{"compound": "Pt6Li3Pd", "space_group": "Pm", "method": "GGA-PBEsol", "formation energy [eV/atom]": -0.4}